compound & system & theory & remark & log10 uptake rate on Ru(0001) minus log10 uptake rate on ZrO$_2$ at 150 °C & log10 uptake rate on Ru(0001) minus log10 uptake rate on ZrO$_2$ at 250 °C \\
\hline
adsorbate-free Ru(0001) paired with hydroxylated monoclinic-phase ZrO$_2$($\bar{1}$11) bearing 4.5 bridging OH per square nanometre & initial uptake of tricarbonyl(trimethylenemethane)ruthenium after the inhibitor butylphosphonic acid (100 Pa; a layer with a one-molecule gap in each cell wherever it stays), under 10 Pa of precursor & transition-state theory on rev-vdW-DF2//r²SCAN+rVV10 (no better than guessing on published processes) & this method missed its lab check on sticking probabilities; first steps on ideal surfaces, not a film's selectivity; this approach missed its lab check on selectivity; uptake on Ru(0001) is rough; uptake on ZrO2 is rough & 0.1 & -0.1 \\